{"compound": "bilayer of α-In2Se3-type Ga2Te3 (fourfold side down) sliding from AbBcA BaAcB to AbBcA CbBaC stacking", "system": "sites labeled bottom to top, uppercase for anions and lowercase for cations", "method": "LDA", "remark": "not checked against measurements; rough, as the gap is nearly or fully closed; a layer's own planes slip at some shifts, so it may keep its form only by symmetry", "change in the electrostatic potential step (vacuum above minus below) [mV]": -4.1, "switchable 2D polarization (half the magnitude of the change in the vertical dipole per area) [pC/m]": 0.018}